DFT results

Task: estimate the transition-state theory on r²SCAN+rVV10 result for the reaction HfCl4 → HfCl4* (between the inhibitors) at a full inhibitor layer of (dimethylamino)trimethylsilane (bound by SiMe3(NMe2) → SiC5H14N* + ½ H2; 2.0 per nm²) on clean (110) facet of W (lateral cell area 1.48 nm², under 10 Pa of gas) (remark: not checked against measurements; from a constrained structure, not a true saddle; the inhibitors move aside, over an unknown barrier; the top may be a constrained point on the way into the layer; with estimated vibrations).
Answer: common logarithm of the net per-site reaction rate in s⁻¹ at 150 °C, competition from other reactions ignored -0.1, common logarithm of the net per-site reaction rate in s⁻¹ at 250 °C, competition from other reactions ignored -0.2 and common logarithm of the net per-site reaction rate in s⁻¹ at 350 °C, competition from other reactions ignored -0.3

Q: What does transition-state theory on rev-vdW-DF2//r²SCAN+rVV10 give for the reaction GaMe3 → GaMe2* + Me* (GaMe3 = trimethylgallium) at a full inhibitor layer of aniline (bound by aniline → C6H6N* + ½ H2; 2.6 per nm²) on bare Mo(110) (1.54 nm² cell, gas at 10 Pa) (remark: not checked against measurements; an unconfirmed saddle; its electronic state is in doubt; the inhibitors move aside, over an unknown barrier; the product can fall back, so it assumes a further step that takes 1 s; with estimated vibrations)?
A: The common logarithm of the net per-site reaction rate in s⁻¹ at 150 °C, competition from other reactions ignored is -20.9, the common logarithm of the net per-site reaction rate in s⁻¹ at 250 °C, competition from other reactions ignored is -19.6 and the common logarithm of the net per-site reaction rate in s⁻¹ at 350 °C, competition from other reactions ignored is -18.7.

Q: What does transition-state theory on HSE06-D3(BJ)//r²SCAN+rVV10 give for the reaction C3H9OSi* + H* → C3H10OSi at a full inhibitor layer of (diethylamino)trimethylsilane (bound by SiMe3(NEt2) + H* → SiC3H9* + C4H11N; 2.7 per nm²) on amorphous Al2O3 film surface with an areal OH density of 7.2/nm² (surface cell area 1.11 nm²) (remark: r2SCAN+rVV10 missed its lab check on layers' densities and losses; one patch of a glass that a learned potential made; the slab has a lower form)?
A: The common logarithm of the net per-site reaction rate in s⁻¹ at 150 °C, competition from other reactions ignored is 1.9, the common logarithm of the net per-site reaction rate in s⁻¹ at 250 °C, competition from other reactions ignored is 5.1, the common logarithm of the net per-site reaction rate in s⁻¹ at 350 °C, competition from other reactions ignored is 7.3 and the common logarithm of the net per-site reaction rate in s⁻¹ at 450 °C, competition from other reactions ignored is 8.8.

Q: What does transition-state theory on ωB97M-V//r²SCAN+rVV10 give for the reaction O-[C5H13O2Si]* + Hf(OtBu)4 → O-Hf(OtBu)3* + [C5H13O2Si]OtBu* (Hf(OtBu)4 = tetrakis(tert-butoxo)hafnium) at a full inhibitor layer of trimethoxy(propyl)silane (bound by Si(nPr)(OMe)3 + H* → SiC5H13O2* + CH4O; 2.5 per nm²) on amorphous HfO2 film surface with an areal OH density of 6.7/nm² (lateral cell area 1.19 nm², under 10 Pa of gas) (remark: not checked against measurements; a higher saddle may lie on the way; an unconfirmed saddle; crowded by its periodic images; one patch of a glass that a learned potential made; other bonds change too; the product can fall back, so it assumes a further step that takes 1 s; with estimated vibrations)?
A: The common logarithm of the net per-site reaction rate in s⁻¹ at 150 °C, competition from other reactions ignored is -29.2, the common logarithm of the net per-site reaction rate in s⁻¹ at 250 °C, competition from other reactions ignored is -26.4 and the common logarithm of the net per-site reaction rate in s⁻¹ at 350 °C, competition from other reactions ignored is -25.6.